Computed values

Formula, Space group, Functional, Result
hexagonal ThAgSn, #194, r2SCAN, reflectance (450 nm) 52 %; reflectance (550 nm) 50 %; reflectance (633 nm) 53 %; reflectance (650 nm) 52 %
K2AsTe2, Pnma, r²SCAN+rVV10 shifted to the HSE06 gap, refractive index at 589 nm (along a) 2.44; refractive index at 589 nm (along b) 3.14; refractive index at 589 nm (along c) 2.58